First-principles data

optB88-vdW//rev-vdW-DF2 gives the reaction Ru(CH2CHCHCH2)(CO)* → Ru(CO)* + CH2CHCHCH2* on Ru(0001) (remark: the same calculation in rev-vdW-DF2 missed its lab check) an activation barrier relative to the adsorbed reactant of 0.62 eV.

RPBE//rev-vdW-DF2 predicts that the reaction HCOOH* → COOH* + H* on Mo(110) has an activation barrier relative to the adsorbed reactant of 0.29 eV and a saddle-point energy with respect to the gaseous reactant of -0.38 eV.